Simulation summary

Compound; Symmetry; System; Theory; Density of states within about 0.2 eV of the Fermi energy [states/eV per atom]
RbAgInCl₆; C2; (1 0 0) face, slab thickness = 3.5 Å; LDA; 0.388
LiMgPtSb; F4̄3m; -; r²SCAN+rVV10; 0.091
In₂Cu₂Sn; C2/c; (0 0 1) face, slab thickness = 8.6 Å; HSEsol; 0.355
Y₃Co; Pnma; (1 0 0) face, slab thickness = 3.4 Å; HSE06; 0.723